1. Mg4ZnSe5 (R-3m): N12 cell volume per atom 19.6 Å3/atom
2. ZnSiPSb (Cc): hybrid DFT (HSE06) cell volume per atom 22.9 Å3/atom
3. TiZr3O8 (I-42m): PET-MAD-S 1.6 (machine-learned potential) cell volume per atom 11.1 Å3/atom
4. Pt3Fe3Mn2 (R3m), at 12 GPa: MACE-MPA-0 (machine-learned potential) cell volume per atom 12.8 Å3/atom